DFT results

| formula | symmetry | system | method | result | lab value |
|---|---|---|---|---|---|
| wurtzite CdS | - | +2% uniaxial strain along [0001] | DFT-r2SCAN | lowest zone-center optical phonon frequency (negative if imaginary) 43.00 cm⁻¹; lattice thermal conductivity (κxx + κyy + κzz)/3 at 300 K 15.10 W/(m·K); κ_lat ⊥ c at 300 K 14.51 W/(m·K); lattice thermal conductivity κL along c at 300 K 16.29 W/(m·K); direction-averaged lattice contribution to the thermal conductivity at 300 K with every element isotopically pure 15.86 W/(m·K) | unstrained CdS (P63mc): thermal conductivity 0.16 W/(cm K), or 16 W/(m K) (283 K), thermal conductivity 20 W/(m K) (along c, 300 K); unstrained CdS (greenockite, P63mc): thermal conductivity 14 W/(m K) (in the basal plane) |
| CsRb3Na2P2 | P3m1 | - | SevenNet-l3i5 (machine-learned potential) | GH 8.48 GPa; modulus of elasticity (Hill average) 21.47 GPa; highest zone-center phonon frequency of the computed cell 173.2 cm⁻¹; ΔE_mix vs. P63/mmc Rb2NaP and P63/mmc Cs2NaP 1.948 meV/atom; νH 0.267; isotropic aggregate VP 3.044 km s⁻¹ | - |
| LiHgSeI | R3m, no. 160 | - | DFT-HSE06 | ΔEf -0.84 eV per atom | - |
| HfZrGe | P4/nmm | - | r2SCAN+D3(BJ)-ATM | electronic density of states near the Fermi level (within about 0.2 eV) 0.579 states/eV per atom | - |
| NbRuNiCu | Pmmm, no. 47 | - | DFT-HSE06 | lowest zone-center optical phonon frequency (negative if imaginary) 153.1 cm⁻¹ | - |
| Mg2ZnO3 | Cmcm, no. 63 | - | PET-OMat-S (machine-learned potential) | lattice thermal conductivity (κxx + κyy + κzz)/3 at 300 K 12.07 W/(m·K); direction-averaged lattice contribution to the thermal conductivity at 300 K with every element isotopically pure 12.26 W/(m·K) | - |
| chalcopyrite CdSiP2 | - | - | DFT (LDA) | ΔEf -0.20 eV per atom | formation enthalpy -108.8 kJ/mol, or -0.2819 eV/atom |
| PbSi5C6 | Pmm2, no. 25 | - | DD-PBE0 | calculated E_gap 1.44 eV | - |
| Ga3AlP2Sb2 | R3m, no. 160 | - | SevenNet-0 (machine-learned potential) | lowest zone-center optical phonon frequency (negative if imaginary) 29.48 cm⁻¹ | - |
| chalcopyrite ZnSnAs2 | I-42d | -1% biaxial strain in the (001) plane | PET-MAD-S 1.6 (machine-learned potential) | E_strained − E_unstrained 1.345 meV/atom; mean biaxial stress (tension positive) -0.863 GPa | - |
| CuHg2GaSe4 | I-4, no. 82 | +2.25% shear strain between [110] and [001] | SevenNet-0 (machine-learned potential) | lowest zone-center optical phonon frequency (negative if imaginary) 29.14 cm⁻¹ | - |
| CoCuAl2 | P4/mmm, no. 123 | on the lattice of TiCuAl2 | DFT-HSE06 | calculated E_gap 0.00 eV | - |